Simulation summary

formula	space group	case	functional	remark	result
exchange reaction TiHI₃(g) + SiH₄(g) → TiH₂I₂(g) + SiH₃I(g)	-	-	ωB97X-D3(BJ)	-	Ti-I distance (reacting bond in the first reactant) 2.49 Å; Ti-I Mayer bond order (reacting bond in the first reactant) 1.28; Hirshfeld charge on the Ti in the first reactant 0.24 e; Si-H distance (reacting bond in the second reactant) 1.48 Å; Si-H Mayer bond order (reacting bond in the second reactant) 0.96; Hirshfeld charge on the Si in the second reactant 0.29 e
aluminum nitride	-	O–Sc defect pair (O_{N}–Sc_{Al}), charge-state-specific ground-state geometry	DD-r²SCAN	not checked against measurements	relaxation volume (charge +1, Fermi level at the valence band top) 5.5 Å³; relaxation volume (charge +1, Fermi level at the conduction band bottom) 12.5 Å³; slope of the formation energy with tensile biaxial strain in the (001) plane (charge +1, Fermi level at the valence band top) -75 meV/%; slope of the formation energy with tensile strain under uniaxial stress along [100] (charge +1, Fermi level at the valence band top, minimum over orientations) -37 meV/%; slope of the formation energy with tensile strain under uniaxial stress along [100] (charge +1, Fermi level at the valence band top, maximum over orientations) -6 meV/%
fluorinated monoclinic HfO2(-111), with 18.3 F per nm²	-	reaction Hf* + 4 F* + 2 N2H4(g) → Hf vacancy + HfF4(N2H4)2(g) at a top Hf atom (originally bonded to 6 F; already out on the surface, 6.3 Å from its lattice site), in a rebuilt form of the surface, 1.31 nm² cell	RPBE//r²SCAN+rVV10	not checked against measurements; the surface has many rebuilt forms, and lower ones may exist; the surface is metastable, as it has a lower form	overall reaction energy per atom removed -0.42 eV
amorphous oxide with a metal composition of In:Ga:Zn = 1:3:6	-	O atom (bonded to 1 In and 3 Zn; 3.49 Å from the defect) at an O vacancy (charge +2; the missing O was bonded to 4 Zn; nearest metals Zn at 2.1 Å, Zn at 2.6 Å, Zn at 2.8 Å, Zn at 2.9 Å and Ga at 3.5 Å)	HSE06 on r²SCAN geometries	such values missed their lab check; a learned potential made the glass	quadrupole coupling C_Q of ¹⁷O -2.17 MHz
dimolybdenum carbide	Pbcn	vacancy-assisted Os migration, on the Mo site, paired with a V_Mo, axes a < c < b, rich limits from the pure elements or spontaneous vacancy formation, competing phases ignored	r2SCAN	this method missed its lab check; diffusion in real samples may be far faster	activation energy of diffusion with equilibrium vacancies (Mo-rich) 4.97 eV; activation energy of diffusion with equilibrium vacancies (C-rich) 4.72 eV
a-ZnSnO₃	-	one H2O molecule, lowest-energy site in one cell, centered 2.42 Å from the nearest atom of the pristine glass, shortest contact H–O 1.71 Å	r²SCAN+rVV10	not checked against measurements; a learned potential made the glass; for the intact gas, which may also react with the glass; the energy may include a settling of the glass; a lower site may be missing	solution energy (from the free gas, negative if bound) -0.60 eV; zero-point correction to the solution energy 0.13 eV
SiHF₂ adsorbed on the Si/Ti-terminated Ti₅Si₃(0001) surface	-	-	rev-vdW-DF2	the program warned about an electronic state	net Bader charge on the adsorbate -0.82 e; work function change on adsorption (one adsorbate per 1.44 nm²) 0.27 eV; highest harmonic wavenumber of the adsorbate 1665 cm-1
GeH₄ adsorbed on a bare GaAs(110) slab	-	non-dissociative adsorption, θ = 0.74 nm⁻²	HSE06-D3//r²SCAN+rVV10	the same calculation in r2SCAN+rVV10 missed its lab check	adsorption energy (negative if bound) -0.48 eV
gas-phase dissociation ScEt2(NH2)⁺ → ScEt(NH2)⁺ (rearranged) + C2H5	-	-	ωB97M-V//ωB97X-D3(BJ)	not checked against measurements	dissociation energy at 0 K 1.06 eV
thermal ALD of Ru on Ru(10-11) using Ru(acac)2(CO)₂ and H₂	-	doses: 10 Pa for 2 s then 100 Pa for 10 s, with 5 s purges, acac: acetylacetonate	a mean-field microkinetic model on rev-vdW-DF2 (worse than guessing on published processes)	this model missed its lab check; the precursor already loosens a ligand as it lands; the model has no sink for the precursor's carbon, so any that stays limits growth; no growth of Ru, with solid C favoured; that may be false, as this functional puts deposition too far uphill	net Ru growth per cycle (100 °C) 0.00 atoms/nm²; net Ru growth per cycle (200 °C) 0.00 atoms/nm²
bare Au(111) surface	-	ordered monolayer of the alcohol C18H38O (R-OH → RO* + ½ H2, R = octadecyl), areal density 3.92 nm⁻², 2-molecule supercell	r²SCAN+rVV10 on rev-vdW-DF2 geometries	not checked against measurements; without the herringbone reconstruction	reaction energy per molecule (from the uncoated surface and the gas, negative if favourable) -0.70 eV; work function of the uncoated surface 5.30 eV
amorphous Ga-Zn oxide (Ga:Zn = 1:2)	-	H atom (neighbours Zn at 1.63 Å (which has 3 O), Zn at 1.90 Å (3 O); nearest O at 2.60 and 2.67 Å) at an O vacancy holding one H (charge -1; as H on metal; the missing O was bonded to 1 Ga and 3 Zn; nearest metals Zn at 1.8 Å, Zn at 1.9 Å, Ga at 2.3 Å, Zn at 2.4 Å and Zn at 3.3 Å)	LAK on r²SCAN geometries	such values missed their lab check, which had only other elements; a learned potential made the glass; metals trap two of the electrons, and in HSE06 such forms are almost never as stable as charge +1; includes a lasting rearrangement of the glass	quadrupole coupling C_Q of ²H 0.063 MHz; field-gradient asymmetry η 0.24
OH-terminated amorphous InGaZnO₄ (6.9 OH nm⁻²)	-	band of the O-H stretch of weakly hydrogen-bonded OH bonded to two Zn (the higher in wavenumber of 2 such; one mode per cell) at the reacting site before the step O-MoO2Cl* + H2O → O-MoO2(OH)* + HCl (earlier: MoO2Cl2 binds at O-H and loses Cl as HCl), cell area 1.2 nm²	PBEsol	not checked against measurements; one small patch, and a learned potential made the glass; rough, from few k-points	infrared intensity (per cell, summed over both in-plane directions) 120 km/mol
a-CaMgSi₂O₆	-	reaction Si-O + NH3 → Si-NH2 + H-O of one molecule with one Si-O bond, for cleavage of one typical Si–O bond of length 1.68 Å, Si center bound to 4 O, departing O bound to 2 Si and 1 Mg, angles at O of 96° and 126° to the bond	r²SCAN+rVV10	this method missed its lab check on reaction energies; a learned potential made the glass; other bonds change too; the search is unsure in glasses with a metal; includes a lasting rearrangement of the glass	free energy of reaction (each gas at 1 bar, 25 °C) 1.73 eV; free energy of reaction (each gas at 1 bar, 400 °C) 2.39 eV; free energy of reaction (each gas at 1 bar, 900 °C) 3.23 eV
gas-phase abstraction Cu(CH3NC(CH3)NCH3) + OH → Cu(CH₃NC(CH₂)NCH₃) + H₂O	-	Me-amd: N,N'-dimethylacetamidinate	PW6B95-D3(BJ)//ωB97X-D3(BJ)	the same calculation in ωB97M-V missed its lab check on transition metals' reaction enthalpies	reaction enthalpy at 298 K -88.1 kJ/mol
formation of C2* and H* from adsorbed CHC on (010)-oriented ScSi with Sc/Si surface termination (Miller indices for c < a < b)	-	-	rev-vdW-DF2	not checked against measurements	reaction energy (each species adsorbed separately) -0.18 eV
the reaction W(C6H6)2(g) + 12 HCOOH(g) → W(s) + 24 CO(g) + 18 H2(g)	-	-	optB88-vdW//rev-vdW-DF2	this method missed its lab check, putting depositions too far uphill	electronic reaction energy 25.13 eV; reaction free energy with each gas at 1 bar (200 °C) 0.90 eV; reaction free energy with each gas at 1 bar (300 °C) -3.16 eV; reaction free energy with each gas at 1 bar (400 °C) -7.24 eV
SiH2(NHtBu)2 adsorbed on Si(111), with one Cl on each top Si atom	-	non-dissociative adsorption, θ = 0.65 nm⁻²	rev-vdW-DF2//r²SCAN+rVV10	not checked against measurements	adsorption energy (negative if bound) -0.48 eV
amorphous Si₃N₄ with 4.3 NH₂/nm² and 4.3 NH/nm²	-	band of the rock of NH2 bonded to Si (mixed with the Si-N stretch of NH2 bonded to Si; the lower in wavenumber of 2 such; 3 modes per cell) at the reacting site before the step N-H* + SiMe3(NMe2) → N-SiMe3* + HNMe2, cell area 1.2 nm²	PBEsol	not checked against measurements; one small patch, and a learned potential made the glass	infrared intensity (per cell, field normal to the surface) 45 km/mol
reaction NiCl2* + Al* → AlCl* + NiCl* on Al/Ni-terminated NiAl(110) precovered with 12.8 Al per nm²	-	surface cell area 0.94 nm²	harmonic transition-state theory on RPBE//rev-vdW-DF2	it may split as it lands; the surface itself rearranges; the barrier may be too low, as DFT didn't follow the whole path; a lower minimum lies just before the saddle; DFT didn't follow the whole path; may be too fast, as any rise to the separated fragments isn't counted	log10 of the forward rate constant in s⁻¹ (200 °C, per site at unit coverages) 13.0; log10 of the forward rate constant in s⁻¹ (300 °C, per site at unit coverages) 13.1; log10 of the forward rate constant in s⁻¹ (400 °C, per site at unit coverages) 13.0
diamond(001)-(2×1):H	-	neutral Si atom on C's site, 1.01 nm² surface cell	r²SCAN+rVV10	-	mean length of the Si atom's bonds to the host (in the ninth atomic layer) 1.72 Å
(Mg, Ti) co-doped layered hexagonal GaN with 8.33% Mg and 8.33% Ti on the cation sites, layers held flat	-	in-plane lattice fixed to that of wurtzite (0001) at +2% biaxial strain, one Ga₄₀Mg₄Ti₄N₄₈ special quasirandom structure	PBEsol	not checked against measurements	lattice constant a 3.273 Å; lattice constant c 4.763 Å
α-cristobalite SiO2(101) with 4.9 single silanols per nm²	-	band of the Si-O stretch of OH bonded to Si (mixed with the motion of the slab's own bonds; bend of OH bonded to Hf and Si; 6 modes per cell) at the reacting site after the step O-H* + Hf(OiPr)4 → O-Hf(OiPr)3* + iPrOH, 1.6 nm² cell	rev-vdW-DF2	not checked against measurements; the product may have lower forms	infrared intensity (per cell, field normal to the surface) 200 km/mol
a bilayer of WSSe (S-W-Se from the bottom) on WSSe (Se-W-S from the bottom) with its upper layer shifted 5/12 of the cell's long diagonal from AbA AbA stacking	-	under a vertical pressure of 4 GPa, sites lettered from the bottom, anions in capitals, AbA BcB is at 1/3	r²SCAN+rVV10	not checked against measurements	energy (enthalpy) relative to AbA BcB stacking 20.76 meV per unit cell; interlayer spacing between the facing atomic planes 2.814 Å; electrostatic potential step (vacuum above minus below) -79.2 mV
reaction Rh(MeCp)(chd)* → Rh(MeCp)* + chd* on Rh(211) precovered with 7.9 NH per nm²	-	1.78 nm² cell, chd: 1,3-cyclohexadiene	harmonic transition-state theory on optB88-vdW//rev-vdW-DF2	the same calculation in rev-vdW-DF2 missed its lab check on clean surfaces' barriers; DFT didn't follow the whole path; may be too fast, as any rise to the separated fragments isn't counted	log10 of the forward rate constant in s⁻¹ (200 °C) -3.3; log10 of the forward rate constant in s⁻¹ (300 °C) -0.3; log10 of the forward rate constant in s⁻¹ (400 °C) 1.7; log10 of the reaction probability per collision from the gas (300 °C, if the layer doesn't block it) -7.7
h-boron nitride	-	Al–Be defect pair (Al_{B}–Be_{B}), at the measured lattice, charge 0, spin 1/2, about C1 symmetry, nucleus: N with 3 B at 1.43 to 1.47 Å, 2.46 Å from the atom with the most spin	r²SCAN on HSE06 geometries	-	quadrupole coupling eQVzz/h of ¹⁴N 0.49 MHz; net spin on the atom (in its Voronoi cell) 0.025 electrons
hafnon (hafnium orthosilicate)	-	B–vacancy defect pair (B_{Si}–Vac_{O}), spin-1/2 center with charge +2, near-Cs symmetry	DD-PBE0 on HSE06 geometries	-	net spin on all the B atoms -0.02 electrons; net spin on all the Hf atoms -0.01 electrons; net spin on all the O atoms 1.03 electrons; net spin on all the Si atoms 0.00 electrons
GaAlSb₂	P-4m2	Cr at an interstitial site (Crᵢ), chemically ordered alloy, growth conditions giving the lowest formation energy, Δμ(Cr) = -0.13 eV with respect to elemental Cr	r²SCAN+rVV10 with HSE06 band edges	a lower state may be missing; not checked against measurements	formation energy with Fermi level at valence band top (charge +1) 1.09 eV; formation energy with Fermi level in mid gap 1.64 eV
subsurface interstitial O under the stepped Ir(211) surface	-	the most weakly bound atom of an adsorbed layer of 15.1 O atoms/nm² (11 per cell), with the others left on the surface, most stable site up to 2.15 Å deep	rev-vdW-DF2	-	vibrational frequency of O in the fixed host (lowest of three modes) 513 cm⁻¹; vibrational frequency of O in the fixed host (middle of three modes) 558 cm⁻¹; vibrational frequency of O in the fixed host (highest of three modes) 594 cm⁻¹
monoclinic zirconium oxide	-	Pb substituting for Zr (Pb_{Zr}), μ_tot(q = -1) = 1 μB, μ_tot(q = -2) = 0 μB	r2SCAN	one charge is never the lowest (negative U)	mass-weighted displacement ΔQ between the charge states (-1/-2) 1.64 amu^½ Å; largest displacement of an atom between the charge states (-1/-2) 0.14 Å
cubic Y2O3	Ia-3	F on O's site next to Ge on Y's site, in its lowest form at each charge	r2SCAN	not checked against measurements	relaxation volume (charge -1, Fermi level at the valence band top) 7.3 Å³; relaxation volume (charge -1, Fermi level at the conduction band bottom) 2.9 Å³
ruthenium monosilicide	Pm-3m	freestanding 1.44-nm-thick (110)-oriented thin film, at 300 K, for charge transport in the [001] direction in a slab of 7 atomic planes	PBEsol on rescaled r²SCAN geometries	not checked against measurements	ballistic conductance per width 13.0 G₀/nm; ballistic conductance per cross-sectional area 0.700 ×10¹⁵ S/m²; ratio to the bulk's ballistic conductance per area 1.54; ratio to the bulk's conductivity (at the same constant relaxation time) 1.10